DFT results

Within r²SCAN+U, TiCrLi₂O₄ (space group Imma) is found to have a theoretical E_g of 0.86 eV.
TlCsSe (space group C2/m) was studied in DFT (PBE), where its density equals 5.28 g/cm^3, its signed distance to the hull of all other phases (positive above) equals -52 meV atom⁻¹ and its atomisation energy per atom equals 2.56 eV/atom.
Within HSEsol, AgTlTe (space group Pnma) is found to have a theoretical E_g of 0.83 eV.
Co₂Cs₂O₅ (space group Cmc2₁) was studied in r²SCAN+U, where its highest magnetic moment on any atom equals 2.79 μ_B, its magnetization equals 0.00 T and its E(lowest non-FM order) − E(FM) equals -274 meV per magnetic atom.
Within r2SCAN meta-GGA, MoLi₃Br₆ (space group P-62m) is found to have a density of 4.07 g/cm^3, a signed distance to the hull of all other phases (positive above) of 23 meV atom⁻¹ and an atomisation energy per atom of 3.18 eV/atom.
RuAuF₆ (space group P-1) was studied in r2SCAN meta-GGA, where its E_f equals -1.61 eV/atom.
PbTl₄O₃ (space group P3m1) was studied in r2SCAN meta-GGA, where its E_f equals -0.73 eV/atom.
Within r2SCAN meta-GGA, Co₃Mn₅As₂ (space group P4₂/mmc) is found to have a spin polarisation of the current along its most favourable direction of 0.0 %, a maximum altermagnetic splitting ΔE_max of 0.00 eV, an average altermagnetic spin splitting of 0.000 eV and an energy of the lowest non-altermagnetic order relative to the lowest altermagnetic order of -36.8 meV per magnetic atom.
Within r2SCAN meta-GGA, KBaLuB₂O₆ (space group R3m) is found to have a magnetic moment of 0.00 μB per atom.
In the lab, Fe3Si (Fm-3m) shows a saturation moment per atom of 1.27 μB (D0_3, 6.5 K, bulk, prepared at 800 C). gupeiite (triiron silicide) was studied in r2SCAN meta-GGA, where its magnetic moment equals 1.64 μB per atom.
Within r2SCAN meta-GGA, LaZrSbO6 (space group P312) is found to have an E_f of -2.92 eV/atom.
Within r²SCAN+rVV10, Ta₄AsTe₅ (space group C2/m) is found to have a magnetic moment of 0.00 μB per atom.
Within r²SCAN+U, VHgO₃ (space group Pnma) is found to have a volume of 11.1 Å^3/atom.
Within HSE06 hybrid DFT, TaInHg₂O₆ (space group P2₁/c) is found to have a theoretical smallest direct gap of 2.21 eV, a density of 10.44 g/cm^3 and a signed distance to the hull of all other phases (positive above) of 101 meV atom⁻¹.
Within r²SCAN+rVV10, BaSiN₂ (space group Cmce) is found to have an E_f of -1.45 eV/atom.
Within r²SCAN+U+rVV10, W₂TlCl₇ (space group P4₂/mmc) is found to have a maximum altermagnetic splitting ΔE_max of 0.38 eV, an average altermagnetic spin splitting of 0.076 eV and an energy of the lowest non-altermagnetic order relative to the lowest altermagnetic order of 16.0 meV per magnetic atom.